{"compound": "α-gallium nitride", "system": "complex of a Ga monovacancy and a Si dopant on a Ga site, charge +1, spin 3/2, about C1 symmetry, nucleus: Ga with 4 N at 1.93 to 1.94 Å, 1.93 Å from the atom with the most spin", "method": "DD-PBE0 on HSE06 geometries", "remark": "a state with opposed spins is lower; the ground state is unsure; the isotropic part lacks core polarization", "isotropic ⁶⁹Ga hyperfine coupling a [MHz]": -34.3, "axial ⁶⁹Ga hyperfine coupling b (A∥ = a + 2b) [MHz]": -0.47}
{"compound": "CuLi2Sn", "space_group": "F-43m, No. 216", "system": "r²SCAN geometry", "method": "PBEsol + Boltzmann transport with a constant mean free path", "remark": "the same calculation in r2SCAN missed its lab check", "ordinary weak-field Hall coefficient at 295 K (negative if electron-like) [×10⁻¹⁰ m³/C]": 2.11}